bare W(110), reaction [C5H14NSi]* + Ru(EtCp)2 → EtCp* + [C5H14NSi]Ru(EtCp)* (Ru(EtCp)2 = bis(ethylcyclopentadienyl)ruthenium) at a full inhibitor layer of (dimethylamino)trimethylsilane (bound by SiMe3(NMe2) → SiC5H14N* + ½ H2; 2.0 per nm²), 1.48 nm² cell, gas at 10 Pa
functional: transition-state theory on rev-vdW-DF2//r²SCAN+rVV10
remark: not checked against measurements; from a constrained structure, not a true saddle; the final products' energy is unknown; with estimated vibrations
log10 of the net rate per site in s⁻¹ at 150 °C, ignoring competing reactions: -55.9
log10 of the net rate per site in s⁻¹ at 250 °C, ignoring competing reactions: -45.6
log10 of the net rate per site in s⁻¹ at 350 °C, ignoring competing reactions: -38.5

Mo (110), bare, reaction Mo(PhEt)2 → C16H19Mo* + H* (by C-H scission; Mo(PhEt)2 = bis(ethylbenzene)molybdenum) at a full inhibitor layer of aniline (bound by aniline → C6H6N* + ½ H2; 2.6 per nm²), 1.54 nm² periodic slab model
functional: r²SCAN+rVV10
remark: not checked against measurements; a spectator ligand has slipped on or left its metal; a structure isn't fully relaxed; an unconfirmed saddle; the inhibitors move aside, over an unknown barrier
energy of the transition state with respect to the separated reactants: 1.88 eV
ETS(inhibited) − ETS(uninhibited), each at its best site: 5.41 eV

amorphous InGaZnO4 of low density (5.24 g/cm³), O atom (bonded to 2 In, 1 Ga and 1 Zn; 2.65 Å from the defect) at an O vacancy holding one H (charge -1; as H on metal; the missing O was bonded to 2 In and 2 Zn; nearest metals In at 1.7 Å, Zn at 1.8 Å, In at 2.1 Å, Zn at 2.3 Å and Ga at 3.4 Å)
functional: r2SCAN
remark: not checked against measurements; a learned potential made the glass; it may ionize in a larger cell; metals trap two of the electrons, and in HSE06 such forms are almost never as stable as charge +1; without the cell's charged background, about 0.2 eV higher per unit of positive charge; with the core hole its sign may differ
initial-state contribution to the O 1s binding energy shift from the average over O atoms in the defect-free film: -0.12 eV
defect-induced initial-state shift in the O 1s binding energy of the same atom: 0.01 eV

reaction SiCl* → Cl* + Si* on Ru/Si-terminated CsCl-type RuSi(110)
functional: rev-vdW-DF2
remark: not checked against measurements
surface reaction energy ΔE, each adsorbate in its own cell: 0.71 eV

hydrogen-terminated silicon (100)-(2×1) with one hydrogen atom at each end of every dimer, band of the antisymmetric C-H stretch of CH3 bonded to N (the higher in wavenumber of 2 such; 3 modes per cell) at the reacting site after the step Si-H* + HfCp(NMe2)3 → Si-Hf(C5H5)(NMe2)2* + HNMe2, slab model with a cell area of 1.2 nm²
functional: r²SCAN+rVV10
remark: not checked against measurements; this method's intensities are noisy on Si and Ge, and weak ones by twofold or more; the product may have lower forms
integrated IR absorption intensity per cell, polarised along the surface normal: 3.8 km/mol

bare Ru(0001), reaction [C4H7O]* + Ru(dmbd)(CO)3 → [C4H7O]Ru(dmbd)(CO)2* + CO (Ru(dmbd)(CO)3 = tricarbonyl(2,3-dimethylbutadiene)ruthenium) at a full inhibitor layer of butanal (bound by butanal → C4H7O* + ½ H2; 3.8 per nm²), 1.57 nm² cell, gas at 10 Pa
functional: transition-state theory on r²SCAN+rVV10
remark: not checked against measurements; a spectator ligand has slipped on or left its metal; from a constrained structure, not a true saddle; the constraint may raise the top; the products lie above the transition state; with estimated vibrations
log10 of the net rate per site in s⁻¹ at 150 °C, ignoring competing reactions: -27.5
log10 of the net rate per site in s⁻¹ at 250 °C, ignoring competing reactions: -22.4
log10 of the net rate per site in s⁻¹ at 350 °C, ignoring competing reactions: -19.0

gas-phase dissociative electron attachment e⁻ + RuMeF2 → RuMeF + F⁻
functional: PBE0-D3(BJ)//ωB97X-D3(BJ)
remark: not checked against measurements
thermochemical onset at 0 K: 1.42 eV

4H-SiC (space group P63mc), B on C's site next to O on C's site, in its lowest form at each charge
functional: HSE06
remark: its two charges lie on unlike sites or axes; not checked against measurements
transition level ε(0/1−) measured from the VBM: 2.58 eV
d(ET − EV)/dp, 0/-1 level: 8 meV/GPa
rate of change with pressure of EC − ET for the (0/-1) level: -6 meV/GPa

the reaction COOH* → CO2* + H* on Si-terminated C54-TiSi2(111)
functional: rev-vdW-DF2
O-H bond length in the transition state (breaking bond): 1.46 Å
ν‡ (magnitude of the imaginary frequency, fixed slab): 1056 1/cm
net QTAIM charge on the adsorbate in the transition state: -1.33 e
ZPE difference between transition state and initial state: -0.20 eV

free-standing (001) slab of polar orthorhombic (Pca21) ZrO2 with 8 cation layers, bulk polarization along c, both surfaces with 2 H2O adsorbed apiece per 27 Å² cell, surface polarity assigned as cleaved
functional: r²SCAN+rVV10
remark: not checked against measurements; the film left that phase as it relaxed, and what it became depends on the search
out-of-plane distance between metal-ion layers 7 and 8, numbered from the positively poled face: 2.833 Å

CH on Rh(111) with 4.0 preadsorbed I atoms per nm², periodic surface cell of 1.01 square nanometres
functional: rev-vdW-DF2
net QTAIM charge on the adsorbate: -0.28 e
ΔWF on adsorption: -0.04 eV
highest harmonic wavenumber of the adsorbate: 2951 1/cm

dissociation step Al(CH3CH(CH2)CH3)3I(ad) → Al(CH3CH(CH2)CH3)3(ad) + I(ad) on the Al/Sc-terminated Al3Sc(111) slab
functional: rev-vdW-DF2
Al-I bond length in the transition state (breaking bond): 3.77 Å
ν‡ (magnitude of the imaginary frequency, fixed slab): 21 1/cm
net QTAIM charge on the adsorbate in the transition state: -0.80 e
ZPE difference between transition state and initial state: -0.01 eV